crystal; method; remark; Eckart tunneling correction factor for the highest transition state on the singlet pathway at 100 °C; Eckart tunneling correction factor for the highest transition state on the singlet pathway at 200 °C; Eckart tunneling correction factor for the highest transition state on the singlet pathway at 300 °C; Eckart tunneling correction factor for the highest transition state on the singlet pathway at 400 °C
the gas-phase oxygen transfer CuCl + N2O → CuOCl + N2; ωB97M-V//ωB97X-D3(BJ); spin-contaminated; 1.4; 1.2; 1.1; 1.1